First-principles data

a fit to the RPA's screening (on r2SCAN's bands) predicts that Sr3Ga2N4 (space group Pnna) has an inverse range of the screening of 1.32 Å⁻¹.
a fit to the RPA's screening (on r2SCAN's bands) predicts that cubic LiTl<sub>2</sub>InF<sub>6</sub> (space group Fm-3m, no. 225) has an inverse range of the screening of 1.31 Å⁻¹.
a fit to the RPA's screening (on r2SCAN's bands) gives orthorhombic SnAs<sub>2</sub>S (space group Pmn2<sub>1</sub>, no. 31) an inverse range of the screening of 1.22 Å⁻¹.
a fit to the RPA's screening (on r2SCAN's bands) gives monoclinic tritin tetroxide (space group P2<sub>1</sub>/c, no. 14) an inverse range of the screening of 1.28 Å⁻¹.
a fit to the RPA's screening (on r2SCAN's bands) predicts that rhombohedral Ba<sub>2</sub>BiTaO<sub>6</sub> (space group R-3, no. 148) has an inverse range of the screening of 1.35 Å⁻¹.
a fit to the RPA's screening (on r2SCAN's bands) predicts that hexagonal Hg<sub>3</sub>SbS<sub>4</sub>Cl (space group P6<sub>3</sub>mc, no. 186) has an inverse range of the screening of 1.24 Å⁻¹.
a fit to the RPA's screening (on r2SCAN's bands) gives cubic Fr<sub>2</sub>NaInI<sub>6</sub> (space group Fm-3m, no. 225) an inverse range of the screening of 1.13 Å⁻¹.
a fit to the RPA's screening (on r2SCAN's bands) predicts that CaMg2Sb2 (space group P-3m1) has an inverse range of the screening of 1.12 Å⁻¹.